## PbSnHf<sub>2</sub>Si<sub>4</sub>O<sub>16</sub> [Imm2]
LAK results
remark: doubtful: it includes the strain energy of another functional's geometry
energy of mixing from HfSnSi2O8 and HfPbSi2O8 in the Cmm2 structure: 2.670 meV/atom